DFT results

[r2SCAN+rVV10] DMAC on H-capped Si(110) (one H per top Si), not dissociated, surface concentration 0.80E14 cm-2: length of the shortest adsorbate-to-surface Al-H bond = 2.06 Å, largest Al-Cl bond length change, adsorbed minus free molecule = 0.023 Å